Simulation summary

[DFT-PBEsol] rhombohedral GeSe (11-20), 3.9 Å thick: surface energy = 0.28 J/m2
[HSE06@PBE] MgP2SnS6 (space group C2, #5), freestanding sheet, 1 layer thick: calculated smallest direct gap = 3.143 eV
[DFT-PBE] RhCu intermetallic (space group P-6m2, #187), (11-20) surface, 8.0 Å thick: work function = 4.47 eV
[HSE06@PBE] CaBe2CS (space group P3m1, #156): calculated smallest direct gap = 3.172 eV
[HSEsol] InAlZnO4 (indium aluminum zinc oxide) (space group R3m, #160), (11-20) surface, 4.9 Å thick: ionization potential = 6.68 eV
[DFT-PBEsol] NiCu2 intermetallic (space group Immm, #71), neutral vacancy on the Cu sublattice, copper-rich, 27 atoms/cell: formation energy = 1.61 eV
[EAM (force field)] Au (space group Fm-3m), (111) surface, 4.7 Å film: surface energy = 1.21 J/m2 [lab value: Au (fcc, Fm-3m): mean surface energy = 1.4 J/m² (solid surface tension)]
[DFT-PBE] InAl3O6 (indium aluminum oxide) (space group R3, #146): shear modulus (Hill average) = 108.9 GPa, Young's modulus (Hill average) = 276.6 GPa, elastic constant C11 = 385.5 GPa, elastic constant C12 = 150.6 GPa
[r2SCAN+rVV10] MgIrAl2 intermetallic (space group Fm-3m, #225) (remark: doubtful): density of states within about 0.4 eV of the Fermi level = 0.225 states/eV per atom
[PBEsol+D3(BJ)] rutile GeO2 (101) (space group P42/mnm, #136), 7.3 Å thick: ionization potential = 7.25 eV
[rSCAN] zinc-blende MgSe (space group F-43m), (110) surface, 8.4 Å film: ionization potential = 6.57 eV
[DFT-PBEsol] Al2AsSb (space group R3m), (11-20) surface, 8.4 Å film: surface energy = 0.64 J/m2
[DFT-PBEsol] CoPd intermetallic (space group P-6m2, #187), (11-20) surface, 7.9 Å thick: magnetic moment = 1.15 μB/atom
[PBE+D2] Sc5AlN6 (space group C2/m), O substituting for N (next to 6 Sc), 1 in 12 (remark: doubtful: it includes the strain energy of another functional's geometry): substitution energy = -2.83 eV
[DFT-r2SCAN] Ga2Al2SnO8 (gallium aluminum tin oxide) (space group C2/m, #12): lattice constant a = 11.96 Å, lattice constant b = 3.055 Å, lattice constant c = 9.467 Å
[DFT-PBE] AlIn3B2P2As4 (space group C2): mean distance from In to its 4 nearest neighbours = 2.562 Å, mean distance from Al to its 4 nearest neighbours = 2.411 Å
[vdW-DF] BaMg4Si3 (barium magnesium silicide) (space group P4/mmm, #123), neutral vacancy on the Ba sublattice, 32-atom simulation cell, with respect to the elemental phases (remark: doubtful: it includes the strain energy of another functional's geometry): formation energy = 2.75 eV
[DFT (LDA)] L12 Ni3Fe (space group Pm-3m), (111) surface, 8.1 Å film: density of states within about 0.2 eV of the Fermi level = 0.866 states/eV per atom, largest spin moment on one atom = 2.832 μB
[PBE+D4] Ga4PAs2Sb (space group R3m, #160), Si dopant on an As site (site 2 of 2), 25% Si doping: density of states within about 0.4 eV of the Fermi level = 0.126 states/eV per atom
[PET-OMAD-S (machine-learned potential)] In3P2As (space group P-3m1, #164), Se dopant on a P site, 1 in every 8 substituted: substitution energy = -1.02 eV
[PET-OMat-S (machine-learned potential)] Ag3Cd intermetallic (space group P63/mmc, #194): formation energy = -0.06 eV/atom
[MACE-MPA-0 (machine-learned potential)] vacancy-ordered double perovskite Cs2PtI6, neutral vacancy on the Cs sublattice, 36-atom simulation cell, with respect to the elemental phases: formation energy = 3.42 eV
[SCAN] Ge3Si3N8 (space group Cc, #9), Ga dopant on a Ge site (site 1 of 3), 1 in every 6 substituted: net spin moment of the cell = 1 μB, largest spin moment on one atom = 0.230 μB
[DFT-r2SCAN] AuTlSe2 (gold thallium selenide) (space group I-4m2, #119): formation energy = -0.02 eV/atom
[DFT-r2SCAN] Nb2CAl MAX phase (space group P63/mmc, #194), neutral vacancy on the Al sublattice, 32 atoms/cell: mean outward shift of the defect site's first shell of neighbours = -0.015 Å, largest shift of a host atom = 0.079 Å
[DFT-PBEsol] wurtzite MgO (space group P63mc), (11-20) surface, 6.6 Å film: surface energy = 1.46 J/m2 [lab value: MgO (Fm-3m): mean surface energy = 1 J/m² (298 K)]
[PBE+D3(BJ)] beta-cristobalite SiO2 (space group I-42d, #122): calculated band gap = 5.84 eV [lab value: SiO2 (phase not stated): band gap = 9.0 eV (300 K)]
[DFT-PBEsol] Rb2BrI (space group P4/mmm, #123), neutral H at an interstitial site, 32 atoms/cell: largest shift of a host atom = 0.082 Å
[MACE-MPA-0 (machine-learned potential)] Ta3Nb2VN6 (tantalum niobium vanadium nitride) (space group P3, #143): highest zone-centre vibration of the computed cell = 600.5 cm⁻¹, energy of mixing from TaVN2 and TaNbN2 in the P-6 structure = 11.98 meV/atom
[DFT-PBE] hcp Li (0001), 7.6 Å thick: mean distance to the nearest neighbour = 2.984 Å, distance between the film's outermost nuclei = 4.830 Å, shortest distance between two atoms = 2.984 Å
[DFT-PBEsol] In2GaP3 (indium gallium phosphide) (space group P3m1, #156), (11-20) surface, 6.1 Å thick: surface energy = 0.74 J/m2
[SevenNet-l3i5+D3(BJ) (machine-learned potential)] InGa5Al2N8 (indium gallium aluminum nitride) (space group I-4m2, #119), neutral Li at an interstitial site, 32-atom simulation cell, with respect to the elemental phases: formation energy = 0.91 eV